{"formula": "Mg2GeSiO6", "sg": "Cc", "case": "+1.5% [100]/[010] shear strain", "xc": "RPBE", "directionally averaged hole effective mass (harmonic mean) [m0]": 3.917}
{"formula": "VFe2Be", "sg": "Fm-3m", "xc": "DFT (LDA)", "volume per atom [Å3/atom]": 10}